Calculated properties

| formula | symmetry | functional | crystal density [g/cm³] | E_compound − E_competing phases [meV/atom] | E_coh per atom [eV/atom] |
|---|---|---|---|---|---|
| Al₄Be₂₀Co₄RuSi | R3m, rhombohedral | r2SCAN | 4.08 | 13 | 4.33 |